{"formula": "CdLiRbS2", "sg": "I-4m2", "xc": "r²SCAN", "directional harmonic mean hole mass ⟨1/mh*⟩⁻¹ [m₀]": 0.892}
{"formula": "SnZrSiGeO7", "sg": "P1", "xc": "GGA-PBEsol", "directional harmonic mean hole mass ⟨1/mh*⟩⁻¹ [m₀]": 1.879, "polycrystalline shear modulus in the Voigt-Reuss-Hill approximation [GPa]": 53.09, "isotropic Young's modulus in the Voigt–Reuss–Hill (VRH) scheme [GPa]": 135.7, "Poisson's ratio νH in the Hill approximation": 0.278, "aggregate compressional wave velocity VP [km s⁻¹]": 5.980}
{"formula": "Ba2Sb2Se5", "sg": "P21/c", "xc": "r2SCAN+D3(BJ)", "directional harmonic mean hole mass ⟨1/mh*⟩⁻¹ [m₀]": 0.635}
{"formula": "Al4In4PAs7", "sg": "R3m", "xc": "GGA-PBEsol", "directional harmonic mean hole mass ⟨1/mh*⟩⁻¹ [m₀]": 0.153}